compound, space group, case, method, remark, E_surf [J/m²], measured
In5P4As, #119, "(100) surface plane, film 8.5 angstroms in thickness", MACE-MPA-0 (machine-learned potential), -, 0.53, -
Hf3Si2, #127, "(100) surface plane, film 7.0 angstroms in thickness", SevenNet-0 (machine-learned potential), -, 2.34, -
anti-CdI2-type dititanium monoxide, -, "(10-10) surface plane, film 12.8 angstroms in thickness", GGA-PBE, doubtful: it includes the strain energy of another functional's geometry, 2.63, -
ZrTiO4, P2/c, "(001) surface, 10.2 Å film", GGA-PBEsol, -, 1.10, -
AlCu, #166, "(11-20) surface plane, film 8.3 angstroms in thickness", PET-OMAD-S (machine-learned potential), -, 1.39, -
AuAl, P21/m, "(010) surface, 3.5 Å film", GGA-PBE, -, 0.88, -
NaLiSiH6, F-43m, "(110) surface, 5.0 Å film", DFT-LDA, doubtful: it includes the strain energy of another functional's geometry, 0.48, -
rock-salt HfN, Fm-3m, "(001) surface, 8.9 Å film", WC, doubtful: it includes the strain energy of another functional's geometry, 1.81, -
Ti2SiGe3, #5, "(100) surface plane, film 8.6 angstroms in thickness", DFT-LDA, doubtful: it includes the strain energy of another functional's geometry, 1.75, -
HfTiO4, C2/m, "(100) surface, 18.1 Å film", SevenNet-l3i5 (machine-learned potential), -, 0.87, -
IrMoO5, Amm2, "(010) surface, 3.9 Å film", GGA-PBE, -, 0.42, -
chalcopyrite silver aluminium diselenide, #122, "(110) surface plane, film 6.4 angstroms in thickness", r²SCAN, -, 0.43, -
WMo, #65, "(010) surface plane, film 6.7 angstroms in thickness", GGA-PBE, -, 3.11, -
NbMo, #221, "(110) surface plane, film 13.7 angstroms in thickness", GGA-PBE, -, 2.59, -
dhcp elemental potassium, #194, "(10-10) surface plane, film 4.1 angstroms in thickness", PET-OMAD-S (machine-learned potential), -, 0.10, "K (bcc, Im-3m): mean surface energy 0.149 J/m²"
MnCoP, Pnma, "(010) surface, 3.4 Å film", r²SCAN, doubtful: it includes the strain energy of another functional's geometry, 2.13, -